DFT results

With DFT (r2SCAN), we obtain for orthorhombic Sc₄TeSe in Cmcm a mean distance from Se to its 9 nearest neighbours of 2.919 Å.